{"formula": "4H-SiC", "sg": "P63mc", "case": "Be on Si's site next to Ge on Si's site, 4H polytype, charge -2, on the Si site with 4 C at 1.89 to 1.90 Å, atom: C with 2 Si at 1.83 Å, 1 Be at 1.87 Å and 1 Ge at 1.91 Å, 1.9 Å from the defect", "xc": "HSE06 ΔSCF on r2SCAN geometries", "remark": "such values missed their lab check", "C 1s XPS chemical shift vs. the equivalent site in the defect-free crystal [eV]": -1.68, "C 1s binding energy minus its site-averaged value in the defect-free lattice [eV]": -1.66}
{"formula": "bare rutile TiO₂(110)", "case": "recoil ejection of O from the surface, kick along the outward normal to the O atom, which has 3 O-Ti bonds to the surface and lies 1.11 Å below the highest atom, 1.15 nm² cell at 0 K, one trajectory after a recoil of 11.02 eV", "xc": "r2SCAN molecular dynamics", "site-projected magnetic moment of the O (atomic spheres) at 59.42 fs [Bohr magnetons]": 1.40}
{"formula": "NbF₅ on the CH₃-modified NbSi₂(101̄2) slab (silicon termination, initial CH₃ surface density 6.5 per nm²)", "case": "1.53 nm² cell", "xc": "rev-vdW-DF2", "remark": "the surface itself rearranges; an adsorbed state may be short-lived; may include a further rebuilding of the surface", "longest Nb-F bond length in the adsorbate [angstrom]": 1.90}
{"formula": "B at a subsurface interstitial site of the Al/Co-terminated CoAl(110) surface", "case": "1.5 B atoms/nm², most stable site up to 2.15 Å deep", "xc": "RPBE on rescaled rev-vdW-DF2 geometries", "remark": "the same calculation in rev-vdW-DF2 missed its lab check on pure metals; run without spin, though it may be magnetic; a host atom moved far off its site", "boron absorption energy (gas reference: BH₃ minus 3/2 H₂, negative for exothermic uptake) [eV]": -0.12, "ΔE relative to on-surface B [eV]": 0.57}